FeCo9Ni2 (space group P3m1); PET-OMat-S (machine-learned potential); elastic stiffness c44: 69.12 GPa; isotropic Poisson ratio (VRH): 0.267; longitudinal wave velocity of the polycrystalline aggregate: 5.460 km s⁻¹; S-wave velocity of the polycrystalline material: 3.079 km s⁻¹; Debye temperature from elastic constants: 460.4 K